Task: estimate the rMS-RPBEl result for a HfNbSn(100) slab [#139] (thickness t = 8.0 Å) (remark: doubtful: it includes the strain energy of another functional's geometry).
Answer: surface energy 2.00 J/m²

Q: What does DFT-HSE06 give for the (110) surface of NbRu3Ge2 [P4/mmm] (4.2 Å film)?
A: The work function is 4.63 eV.

Q: What does DFT-r2SCAN give for a La2PtGa(100) slab [#11] (thickness t = 11.4 Å)?
A: The density of states within about 0.2 eV of the Fermi level is 0.873 states/eV per atom.

Q: What does DFT-HSE06 give for a ScPtNiGa(11-20) slab [#187] (thickness t = 10.4 Å)?
A: The work function is 4.21 eV.

Q: What does DFT-PBEsol give for Ca substituting for Mo in cubic perovskite BaMoO3 [Pm-3m] (1 in 8)?
A: The density of states within about 0.4 eV of the Fermi level is 0.329 states/eV per atom.

Task: estimate the DFT (LDA) result for the (010) surface of InAlTe3 [P21/c] (12.2 Å film).
Answer: ionization potential 5.72 eV

Q: What does DFT-PBEsol give for the (010) surface of NbRu3Ni2Al4 [Amm2] (4.2 Å film) (remark: doubtful)?
A: The density of states within about 0.2 eV of the Fermi level is 0.801 states/eV per atom.

Task: estimate the SevenNet-0 (machine-learned potential) result for a neutral N(i) center in Ta5C2N3 [#187] (vs. pure elements, 40 atoms/cell).
Answer: formation energy 0.45 eV

Task: estimate the MS1 result for a (110) film of MoRu3Si2 (about 8 Å thick (on the ordered crystal's own axes), with Pt for the outermost Ru).
Answer: work function 4.70 eV

Task: estimate the DFT (LDA) result for ε-dititanium nitride [#136].
Answer: density of states within about 0.4 eV of the Fermi level 0.528 states/eV per atom

Task: estimate the DFT-r2SCAN result for a Ca(Mg) center in magnesium carbodiimide [#166] (1 in every 16 substituted).
Answer: lattice constant a 3.290 Å, lattice constant c 14.16 Å, mean distance from the doped site to its 6 nearest neighbours 2.382 Å and change in volume per atom 1.873 %

Q: What does BEEF-vdW give for a TaRhSi(001) slab [#62] (thickness t = 10.9 Å)?
A: The work function is 4.39 eV.